When the neutral Pt_Se defect (site 4 of 4) in Hf3PtSe8 [P-3m1, No. 164] (48-atom simulation cell, with respect to the elemental phases) is calculated with SG4 (remark: doubtful: it includes the strain energy of another functional's geometry), the defect formation energy is 1.99 eV.
We ran SG4 on a neutral H interstitial in La5Ga2Sn [I4/mcm] (32-atom cell, from the pure elements) (remark: doubtful: it includes the strain energy of another functional's geometry) and found that its defect formation energy is -0.81 eV.
When the neutral Nb_Sn defect (4-fold site) in Nb4Pt5Sn5 [I-4, No. 82] (28-atom simulation cell, with respect to the elemental phases) is calculated with HSE06 (remark: doubtful: it includes the strain energy of another functional's geometry), the defect formation energy is 3.13 eV.
We ran r2SCAN+D3(BJ) on a neutral Hf vacancy in ScHfTaO6 [P42nm] (36-atom cell, from the pure elements) (remark: doubtful: it includes the strain energy of another functional's geometry) and found that its defect formation energy is 17.95 eV.
When a neutral W-on-Ti antisite in Ti2WIn [P4/mmm] (32-atom cell, from the pure elements) is calculated with r2SCAN+SOC, the defect formation energy is 0.95 eV.
When a neutral Cu vacancy in ZrPtCuAl [F-43m] (32-atom cell, from the pure elements) is calculated with mBEEF, the defect formation energy is 0.11 eV.
When the neutral Cl_i defect in TlCdCrCl6 [P312, No. 149] (27-atom simulation cell, with respect to the elemental phases) is calculated with MACE-MPA-0 (machine-learned potential) (remark: doubtful: the cell, or its vacuum, may be too small for this result), the defect formation energy is 0.13 eV.
We ran N12 on the neutral v_O defect (3-fold site) in β-UCdO4 (24-atom simulation cell, with respect to the elemental phases) (remark: doubtful: it includes the strain energy of another functional's geometry) and found that its defect formation energy is 3.81 eV.
We ran r2SCAN+D3(BJ) on the neutral v_O defect (site 2 of 3) in BaPtAs2O8 [C2/m, No. 12] (36-atom simulation cell, with respect to the elemental phases) and found that its defect formation energy is 2.18 eV.
We ran HSE06 on the neutral v_C defect in YFeC [P4_2/mmc, No. 131] (24-atom simulation cell, with respect to the elemental phases) (remark: doubtful: it includes the strain energy of another functional's geometry) and found that its defect formation energy is 0.87 eV.
When a neutral vanadium antisite on the Mo site (site 1 of 4) in V3Mo5N8 [P2/m, No. 10] (32-atom simulation cell, with respect to the elemental phases) is calculated with optB88-vdW (remark: doubtful: it includes the strain energy of another functional's geometry), the defect formation energy is -1.61 eV.
When the neutral O_i defect in CsAgZrF6 [P312, No. 149] (27-atom simulation cell, with respect to the elemental phases) is calculated with MS-B86bl (remark: doubtful: it includes the strain energy of another functional's geometry), the defect formation energy is 1.64 eV.
When the neutral v_Au defect in BaAu3Si [R3, No. 146] (35-atom simulation cell, with respect to the elemental phases) is calculated with PET-OMat-S (machine-learned potential), the defect formation energy is 0.58 eV.
When the neutral Al_Y defect (11-fold site) in Y6Ga2Al [P-62m, No. 189] (27-atom simulation cell, with respect to the elemental phases) is calculated with PET-OMat-S (machine-learned potential), the defect formation energy is 0.63 eV.
When the neutral Ga_Sb defect in InGaPSb [I2_12_12_1, No. 24] (32-atom simulation cell, with respect to the elemental phases) is calculated with rVV10 (remark: doubtful: it includes the strain energy of another functional's geometry), the defect formation energy is 0.93 eV.
When the neutral H_i defect in RbO8 [P4/mmm, No. 123] (36-atom supercell, O-rich conditions) is calculated with HSE06+D3(BJ) (remark: doubtful: it includes the strain energy of another functional's geometry), the defect formation energy is 2.66 eV.
When the neutral Rh_Nb defect in NbRhNi4 [F-43m, No. 216] (24-atom simulation cell, with respect to the elemental phases) is calculated with MS2 (remark: doubtful: it includes the strain energy of another functional's geometry), the defect formation energy is 1.76 eV.
When the neutral v_Se defect in MgZn3Se4 [P-43m, No. 215] (32-atom simulation cell, with respect to the elemental phases) is calculated with PET-OMat-S (machine-learned potential), the defect formation energy is 3.51 eV.
When a neutral Ti vacancy in Ti2Co4Al3 [P-3m1] (36-atom cell, from the pure elements) is calculated with MACE-MPA-0 (machine-learned potential), the defect formation energy is 2.79 eV.
We ran rVV10 on the neutral Ni_i defect in NiNb2S6 [C2/m, No. 12] (27-atom simulation cell, with respect to the elemental phases) and found that its defect formation energy is -0.01 eV.
We ran r2SCAN on the neutral Ga_i defect in InGa2As3 [P1, No. 1] (36-atom simulation cell, with respect to the elemental phases) (remark: doubtful) and found that its defect formation energy is 2.87 eV.
When the neutral Nb_Ti defect in Ti3Nb3Ge2Si [P31m, No. 157] (27-atom simulation cell, with respect to the elemental phases) is calculated with PBEsol, the defect formation energy is 0.78 eV.
When the neutral B_i defect in Sc4Sb3Te [Cmmm, No. 65] (32-atom simulation cell, with respect to the elemental phases) is calculated with TM (remark: doubtful: it includes the strain energy of another functional's geometry), the defect formation energy is 2.20 eV.
When the neutral Zr_Pt defect in ZrCoPt2 [I4/mmm, No. 139] (36-atom simulation cell, with respect to the elemental phases) is calculated with r2SCAN+rVV10 (remark: doubtful: it includes the strain energy of another functional's geometry), the defect formation energy is 1.52 eV.
When the neutral Ca_Ba defect in BaCaIrGa [R3m, No. 160] (28-atom simulation cell, with respect to the elemental phases) is calculated with PET-OMAD-S (machine-learned potential), the defect formation energy is -0.23 eV.
We ran r2SCAN on the neutral v_W defect (11-fold site) in W3B [Cmcm, No. 63] (24-atom supercell, B-rich conditions) and found that its defect formation energy is 2.81 eV.
When a neutral Hg vacancy (next to 4 S) in Cd3Hg2S4Te [Imm2] (30-atom cell, from the pure elements) is calculated with HSE06 (remark: doubtful: it includes the strain energy of another functional's geometry), the defect formation energy is 3.44 eV.
We ran r2SCAN+SOC on the neutral C_i defect in BaPdCuSb2 [P4/nmm, No. 129] (30-atom simulation cell, with respect to the elemental phases) (remark: doubtful: it includes the strain energy of another functional's geometry) and found that its defect formation energy is 2.98 eV.
When the neutral Sc_Al defect (site 2 of 2) in ScInAlN3 [P3m1, No. 156] (36-atom simulation cell, with respect to the elemental phases) is calculated with PBEsol, the defect formation energy is -1.22 eV.
We ran vdW-DF3-opt2 on the neutral v_As defect in Ga4NP2As [P3m1, No. 156] (32-atom simulation cell, with respect to the elemental phases) (remark: doubtful: it includes the strain energy of another functional's geometry) and found that its defect formation energy is 2.05 eV.
When the neutral v_Rh defect (4-fold site) in Sc2Rh5AlB2 [P4/mbm, No. 127] (40-atom simulation cell, with respect to the elemental phases) is calculated with PET-OMat-S (machine-learned potential), the defect formation energy is 2.68 eV.
When the neutral Cu_i defect in InGa6As7 [R3, No. 146] (28-atom simulation cell, with respect to the elemental phases) is calculated with r2SCAN (remark: doubtful), the defect formation energy is 2.23 eV.